First-principles data

formula  space group  theory  result
triclinic ordered GaAlSTe0.5Se1.5  P1, no. 1  DFT (PBEsol)  compression modulus 31 GPa
PtRhCuAl  P42/mmc  DFT (r2SCAN)  formation energy -0.67 eV per atom
SnGe3Pb6  I-4m2  MACE-MPA-0 (machine-learned potential)  single-crystal elastic constant C44 8.48 GPa; Poisson's ratio νH in the Hill approximation 0.381; longitudinal sound velocity vl (polycrystalline) 2.371 km/s; S-wave velocity of the polycrystalline material 1.038 km/s; Debye temperature derived from elastic moduli 106.1 K
trigonal ordered HgS0.5Se0.25Te0.25  P3m1, no. 156  PET-OMat-S+D3(BJ) (machine-learned potential)  formation energy -0.13 eV per atom